Crystal  Symmetry  Case  Method  Mean atomic volume [Å^3/atom]
CaNi4S2O6  P-3m1, trigonal  -  r²SCAN  12.5
ordered Hf0.25Ti0.75S2  R-3m, rhombohedral  -  GGA-PBEsol  19.4
Mg2CdZnSe3S  Cm  -  PET-OMAD-S (machine-learned potential)  24.7
ordered Sc0.75In0.25N  Cmmm, orthorhombic  (001)-plane biaxial strain: +4.5%  r²SCAN  12.6